When the (11-20) surface of AuPd (R-3m, #166) (10.1 Å film) is calculated with SevenNet-l3i5 (machine-learned potential), the γ_surf is 1.3 J/m².

We ran MACE-MPA-0 (machine-learned potential) on the (1 1 0) surface of SnPbAg (Fmmm, #69) (4.9 Å film) and found that its γ_surf is 0.4 J/m².